DFT results

| Formula | Case | Theory | Remark | Shortest bond length between an Hf atom of the adsorbate and an Ni atom of the surface [Å] |
|---|---|---|---|---|
| Hf(NMe2)4 adsorbed on bare NiAl(110) | molecularly adsorbed at 1.08 per nm² | rev-vdW-DF2 | - | 2.70 |
| HfCl4 adsorbed on bare NiSi(010), in the setting Pnma, whose b is the shortest axis | coverage 0.89 per nm², intact | vdW-DF2 | the thin slab distorts; the surface is metastable, as it has a lower form | 2.64 |